Simulation summary

According to DFT (r2SCAN), CoSe (cobalt(II) selenide) (No. 194) (-2.4% [0001] uniaxial strain) (remark: doubtful) has an average electron speed at the Fermi level of 2.949 10⁵ m/s.
At the DFT (PBEsol) level, EuGeN2 (No. 156) shows an average electron speed at the Fermi level of 0.947 10⁵ m/s and a maximum spin magnetic moment on a single atom of 6.380 μB.
At the DFT (PBEsol) level, ZrN (zirconium nitride) (No. 194) (+1.5% [11-20] uniaxial strain) (remark: doubtful) shows an average electron speed at the Fermi level of 4.733 10⁵ m/s.
According to DFT (PBE), FeCoPdNi (No. 47) ((100) plane strained biaxially by +3%, remaining dimensions unchanged) (remark: doubtful) has an average electron speed at the Fermi level of 3.585 10⁵ m/s.
At the DFT-LDA level, TiS2 (titanium disulfide) (No. 164) ((0001) plane strained biaxially by +1.5%, remaining dimensions unchanged) shows an average electron speed at the Fermi level of 3.182 10⁵ m/s, an energy relative to the unstrained structure of 4.531 meV atom⁻¹ and a mean in-plane stress (negative in compression) of 2.732 GPa.
At the DFT (r2SCAN) level, CoPtSi2 (Pmm2) shows an average electron speed at the Fermi level of 3.852 10⁵ m/s.
According to DFT (PBEsol), D03 triiron aluminide (at a pressure of 12 GPa) has an average electron speed at the Fermi level of 2.444 10⁵ m/s and a maximum spin magnetic moment on a single atom of 2.312 μB. As measured, Fe3Al (D03, Fm-3m) at ambient pressure has an ordered moment of 1.46 μB (for Fe, 298 K, A site, neutron diffraction).
At the RPBE level, CoFe (No. 221) (+1% [111] uniaxial strain) (remark: doubtful) shows an average electron speed at the Fermi level of 3.832 10⁵ m/s.
According to BLYP, BaBi2Pb (P4/mmm) (remark: doubtful) has an average electron speed at the Fermi level of 5.608 10⁵ m/s.
At the r2SCAN+D4 level, Se (selenium) (No. 51) (biaxially strained by -1.2% in the (100) plane) (remark: doubtful) shows an average electron speed at the Fermi level of 11.80 10⁵ m/s.
At the DFT (PBE) level, IrCoAl2 (P4/mmm) (remark: doubtful) shows an average electron speed at the Fermi level of 4.029 10⁵ m/s.
At the DFT (PBE) level, TiZrN2 (P-6m2) (remark: doubtful) shows an average electron speed at the Fermi level of 4.222 10⁵ m/s.
At the revTPSS level, ordered TiSi0.5Ge0.5 (No. 12) (shear strain of +5.4% between the [001] and [010] directions) (remark: doubtful) shows an average electron speed at the Fermi level of 3.803 10⁵ m/s.
At the DFT (PBE) level, SnGe (P63/mmc) shows an average electron speed at the Fermi level of 9.214 10⁵ m/s.
At the DFT (PBE) level, RhMg (No. 221) (at the lattice parameters of RhAl) (remark: doubtful) shows an average electron speed at the Fermi level of 5.374 10⁵ m/s.
According to PW91, HfRuN2 (P-6m2) (remark: doubtful) has an average electron speed at the Fermi level of 2.691 10⁵ m/s.